* L21 Cu2ZrIn(1 1 0), terminated by Cu2ZrIn over Cu2ZrIn: DFT (r2SCAN) E_vac − E_F 4.54 eV
* orthorhombic Sc2Cr4Si5(0 1 0) (space group Ibam), terminated by Si over Cr: DFT (r2SCAN) E_vac − E_F 5.09 eV